Computed values

r²SCAN+rVV10 gives the band of the Si-O stretch of OH bonded to Hf and Si (one mode per cell) at the reacting site after the step O-H* + O-Hf(OMe)3* → (O)2Hf(OMe)2* + MeOH (earlier: Hf(OMe)4 monomer binds at O-H and loses OMe as MeOH) on amorphous SiO2 surface model (OH coverage = 4.1 nm⁻²) (1.5 nm² surface cell) (remark: one small patch, and a learned potential made the glass; the product may have lower forms) a ⟨d⟩ of the stretching bonds of 1.677 Å and a longitudinal Cartesian force constant between the bonded atoms of 18.8 eV/Å².